B in Si(001) at +4% strain under Sb at Δμ = −0.31 eV was studied in VASP (PBE), where its critical Δμ for surface clearing equals -1.01 eV, its distance in Δμ to the closest phase boundary equals 0.57 eV and its energy of segregation equals 0.112 eV.